crystal, system, theory, remark, mean N-W ICOHP (added N bonded to 4 W) [eV], mean N-W bond order ICOBI (added N bonded to 4 W)
initially unpassivated tungsten (110) surface with nitrogen adsorbed to an areal density of 10.6 atoms/nm², 0.85 nm² cell, r2SCAN+rVV10, "a rebuilt layer, which a real surface needn't reach; from a provisional projection", -4.62, 0.62